Simulation summary

crystal & system & functional & remark & result \\
\hline
Si(111) whose top-layer Si atoms each carry one Cl & etch step (*Si)2SiCl2 + Cl(g) → (*Si)SiCl3 + *Si• (Cl• breaking the Si-Si back bond; once the site has reacted with 1 Cl2), simulation cell with a 1.15 nm² cross-section parallel to the surface & HSE06-D3(BJ)//r2SCAN+rVV10 with a ωB97M-V cluster correction & r2SCAN+rVV10 missed its lab check on barriers; an adsorbed atom starts beneath the surface; includes the strain of a crowded layer; semilocal DFT tends to lower or remove radicals' barriers; without the halogen atom's spin-orbit coupling & transition-state energy (relative to the separated reactants) 0.37 eV \\
amorphous SiOCN with 11 at.% H (Si$_{40}$O$_{40}$N$_{18}$C$_{10}$H$_{14}$ model) & reaction Si-O + HCl → Si-Cl + H-O of one molecule with one Si-O bond, one typical bond, r = 1.62 Å, θ(Si–O–Si) = 120°, nearest neighbors of attacked Si: 3 O and 1 N, of leaving O: 2 Si & PBE0-D3(BJ) on r2SCAN+rVV10 geometries & barely checked against measurements; the glass is a bond-switching model; probably about 0.2 eV too low, to judge by coupled cluster on molecules; the attacked bond doesn't fully break; a higher saddle may lie on the way & transition-state energy (relative to the free gas and the empty glass) 1.80 eV; activation barrier (from the molecule's lowest state beside the bond) 2.02 eV \\